Computed values

- Ti2GaC in R-3m, (11-20) face, film thickness 6.1 Å: PBEsol vacuum work function 3.4 eV
- Sc2Pt3Sn in P-3m1, (10-10) face, film thickness 11.9 Å: HSE06 vacuum work function 4.0 eV
- YZrAs in P4/nmm, (100) face, film thickness 8.1 Å: PBEsol vacuum work function 3.6 eV
- KAgF5, (100)-oriented slab, thickness t ≈ 13 Å (ordered-cell indices): LDA vacuum work function 9.2 eV
- V4FeGe3 in I4/mcm, (100) face, film thickness 9.4 Å: r²SCAN+rVV10 (remark: doubtful) vacuum work function 4.6 eV
- MnSb2 (manganese diantimonide) in Pa-3, (001) face, film thickness 6.5 Å: HSE06 (remark: doubtful) vacuum work function 4.7 eV
- In4SbTe3 in I4/mmm, (100) face, film thickness 9.2 Å: r²SCAN+SOC vacuum work function 4.4 eV
- Ta2Pd in Fmmm, (110) surface, 13.8 Å film: r2SCAN vacuum work function 4.2 eV
- Cs2Rh2NiS4 in Fmmm, (110) face, film thickness 7.6 Å: LDA vacuum work function 3.7 eV
- ScRu2Bi in Fm-3m, (110) face, film thickness 6.8 Å: HSE06 vacuum work function 4.0 eV
- LaScNi2Ga2 in P-3m1, (10-10) surface, 3.7 Å film: PBEsol vacuum work function 4.4 eV
- Zr2TaS6 in C2/m, nanosheet, N = 2 layers: vdW-DF-C09 vacuum work function 5.4 eV
- Hf3Ti2C2N3 in Imm2, (010) face, film thickness 6.7 Å: PBEsol vacuum work function 3.0 eV
- CaY2Cu6 in P6/mmm, (10-10) surface, 6.3 Å film: HSE06 (remark: doubtful) vacuum work function 3.6 eV
- Pt2Pd5 in C2/m, (001) face, film thickness 18.2 Å: WC vacuum work function 4.7 eV
- Au5Cu4, (001)-oriented slab, film thickness ~7 Å: LDA vacuum work function 4.8 eV
- Nb3Rh7 in C2/m, (100) face, film thickness 20.6 Å: r²SCAN+D3(BJ)-ATM vacuum work function 4.0 eV
- MgPdF4, (010)-oriented slab, film thickness ca. 13 Å, Miller indices {110} in the underlying tetragonal lattice, Cl substitution at the outermost F positions: r2SCAN vacuum work function 7.4 eV
- AgBrCl in P21/m, sheet, 1 layer: rVV10 vacuum work function 6.7 eV
- WTi2VC4, (11-20)-oriented slab, film thickness ~8 Å: PBEsol vacuum work function 4.2 eV
- Ti3Sn in I4/mmm, (100) surface, 6.0 Å film: HSE06 vacuum work function 4.1 eV
- ZrB12 in Fm-3m, (001) surface, 3.7 Å film: PBEsol vacuum work function 6.0 eV
- Y2CoZn in Fm-3m, (110) face, film thickness 9.6 Å: r2SCAN vacuum work function 3.3 eV
- MgAgBi in P4/nmm, (001) face, film thickness 6.9 Å: EV93 (remark: doubtful) vacuum work function 3.2 eV
- Fe7Ir in I4/mmm, (100) face, film thickness 10.1 Å: r²SCAN+rVV10 vacuum work function 5.0 eV
- Mg2InBi in Pmmn, (100) surface, 8.0 Å film: vdW-DF3-opt1 (remark: doubtful: the k-mesh, or the interpolation on it, may be too coarse) vacuum work function 3.8 eV
- MgSc2Zn in P4/mmm, (110) surface, 4.7 Å film: HSE06 vacuum work function 3.5 eV
- TiNi2Cu in Pmmn, (001) face, film thickness 8.7 Å: PBEsol vacuum work function 4.3 eV
- Bi (elemental bismuth) in P6_3/mmc, (10-10) face, film thickness 9.3 Å: GAM vacuum work function 3.9 eV [experiment: Bi (rhombohedral, R-3m): work function = 4.34 eV]
- V5Mo4Rh in P4/mmm, (101) face, film thickness 11.9 Å: PBEsol vacuum work function 3.8 eV
- TiWN in I4_1md, (110) face, film thickness 8.9 Å: HSE06 vacuum work function 3.5 eV
- CoNiCu6 in R3m, (11-20) surface, 3.7 Å film: r2SCAN vacuum work function 4.4 eV